DFT results

Ru2MoSi in P4/mmm, tetragonal | PET-MAD-S 1.6 (machine-learned potential) | arithmetic mean of the Voigt and Reuss shear moduli 109.8 GPa | E_Hill 286.4 GPa | single-crystal elastic constant C11 402.7 GPa | single-crystal elastic constant C12 134.1 GPa | single-crystal elastic constant C13 187.2 GPa | single-crystal elastic constant C33 378.0 GPa
CsH2As in C2 | PET-MAD-S 1.6+D3(BJ) (machine-learned potential) | arithmetic mean of the Voigt and Reuss shear moduli 15.23 GPa | E_Hill 32.76 GPa | Voigt-Reuss-Hill Poisson ratio ν_VRH 0.075 | polycrystalline P-wave velocity 2.954 km/s | aggregate shear-wave velocity VS 2.002 km/s | Debye temperature from elastic constants 228.9 K